Calculated properties

| Crystal | Space group | System | Functional | Electron affinity (EA) [eV] |
|---|---|---|---|---|
| CuCrS2 | R3m | (11-20) surface, ending in CuCrS2 over CuCrS2, from the bulk band edges | r2SCAN meta-GGA | 4.53 |
| Sr2CoF6 | P21/c | (10-2) surface, ending in F over F and Sr, from the bulk band edges | HSE06 hybrid DFT | 1.98 |